First-principles data

LaLuHgCd (F-43m) / r2SCAN / density: 9.56 g/cm³ / energy above competing phases: 39 meV/atom / cohesive energy: 2.86 eV/atom / states at Fermi level: 0.78 per eV per atom
trigonal ZrV₂O₆F₂ (P3̄m1) / HSE06 / calculated least direct gap: 4.16 eV